[DFT (r2SCAN)] B2 ZnDy: states at the Fermi level per eV per atom of its element (Dy 5d) = 1.63, states at the Fermi level per eV per atom of its element (Zn 3d) = 0.029
[r²SCAN+rVV10] C9H14N3O10S3Tb (space group P-1): mean electron effective mass = 12.00 electron masses